First-principles data

CaMnSb2 (P4/nmm) / Hartree-Fock / largest spin moment on one atom: 4.721 μB
tetragonal MnPd2Ni (P4/mmm) / r2SCAN+rVV10 (remark: not the ground state) / volume: 14 Å³ per atom
trigonal CoBi2O6 (P-31m) / PBEsol (remark: doubtful) / formation energy: -0.8 eV per atom
monoclinic In3GaAl2Sb5P (Cm) / LAK / computed smallest direct gap: 0.562 eV
cubic NbCo2Ge (Fm-3m) / r2SCAN / formation energy: -0.2 eV per atom
triclinic C8H6I4 (P-1) / HSE06+D3(BJ) / computed smallest direct gap: 3.477 eV / hole mass (harmonic mean over directions): 1.165 m_e
trigonal molybdenum hexafluoride (MoF6) (P-31m), cell parameters taken from ReF6 / r2SCAN+D3(BJ) / computed band gap: 4.4 eV
NpN2 (Fm-3m) / PBEsol (remark: doubtful) / formation energy: -1.0 eV per atom